Simulation summary

Task: estimate the r2SCAN+rVV10 result for the etch step (*O)SiF3 + HCOOH(g) → *OH + SiF3(OCHO)(g) (HCOOH breaking the last Si-O back bond; once the site has reacted with 2 HF) on SiO2(101) surface in the α-cristobalite phase with a silanol number of 4.9 OH/nm² (single silanols) (lateral cell size: 1.63 nm²) (remark: the saddle covers only a later part of the step; the saddle may be that of another motion).
Answer: Si-O distance at the transition state (a bond that the reaction forms) 1.66 Å, O-H distance at the transition state (a bond that the reaction forms) 0.98 Å, O-H distance at the transition state (a bond that the reaction breaks) 1.74 Å and Si-O distance at the transition state (a bond that the reaction breaks) 2.86 Å